First-principles data

PBE gives Ba2ZrNbO6 (Fm-3m) a ΔE_f of -3.05 eV atom⁻¹.

vdW-DF-cx gives SnZn₅S₆ (P3m1, #156) (remark: doubtful: it includes the strain energy of another functional's geometry) a ΔE_f of -0.75 eV atom⁻¹.